Rb$_{3}$Bi$_{3}$NpS$_{8}$ (R$\bar{3}$m) was studied in r²SCAN+rVV10, where its mean Rb Bader volume equals 28.2 Å3, its mean Bi Bader volume equals 22.2 Å3, its mean Np Bader volume equals 19.2 Å3 and its mean S Bader volume equals 32.5 Å3.
Rb2YbCdAs2 (P-4m2) was studied in r²SCAN+rVV10, where its mean Rb Bader volume equals 30.6 Å3, its mean Yb Bader volume equals 18.0 Å3, its mean Cd Bader volume equals 23.9 Å3 and its mean As Bader volume equals 40.1 Å3.